BaCaCdSb2 [Cmc2_1, No. 36] | r2SCAN+rVV10 | averaged Ba self-IFC 53 N/m | averaged Ca self-IFC 64 N/m | averaged Cd self-IFC 68 N/m | averaged Sb self-IFC 86 N/m
CaAl12O19 [P6_3mc, No. 186] | r²SCAN | averaged Ca self-IFC 60 N/m | averaged Al self-IFC 371 N/m | averaged O self-IFC 297 N/m